Ge at the Ir(111)/α-quartz SiO2(0001) coincidence interface with O-terminated SiO2, substituting for Ir on the interface plane, one solute atom per 0.83 nm², matched at 13:4 surface cells, rotated by 13.9°, SiO2 strained by -0.4% and -0.4%
functional: r2SCAN
remark: not checked against measurements; an idealized interface, with no sites tried inside the SiO2; the partner has distorted; may depend strongly on the coverage
segregation energy from a substitutional site in bulk Ir (negative if bound): -1.64 eV

Sn at the Σ3 (111)[1-10] symmetric tilt grain boundary in fcc Ir, substituting for Ir on the boundary plane, one solute atom per 0.77 nm²
functional: r2SCAN
remark: this method missed its lab check
segregation energy from a substitutional site in bulk Ir (negative if bound): -0.10 eV